silicon-I, O_Si, charge -1, C2v symmetry, local vibrational mode: the highest of 2, an asymmetric Si-O-Si stretch by RPBE at r2SCAN's lattice => harmonic vibrational frequency (64-site supercell, single k-point) 828 1/cm